Computed values

1. interstitial carbon near the interfaces of SiO$_2$ with the two polar faces of 4H-SiC (model 3), 1.3 Å into the amorphous SiO2 from interface 1, the Si face, (0001), of 4H-SiC against SiO2, bonded to 1 O + 1 Si at charge +2, bonded to 1 O + 2 Si at charge -2: HSE06 (remark: one site in one model; includes a wider rearrangement of the stack; this method missed its lab check) effective Hubbard correlation energy U of the defect at charge +1 0.48 eV, effective Hubbard correlation energy U of the defect at charge 0 2.62 eV, effective Hubbard correlation energy U of the defect at charge -1 0.43 eV
2. arsenic vacancy near the interface between HfO$_2$ and Ga-terminated GaAs(001), 1.8 Å into the GaAs from interface 1, the upper cation-terminated (001) face of GaAs against HfO2, at a site bonded to 4 Ga: HISS (remark: one site in one model; includes a wider rearrangement of the stack; not converged with the cell's size; the same calculation in HSE06 missed its lab check) effective Hubbard correlation energy U of the defect at charge -1 0.81 eV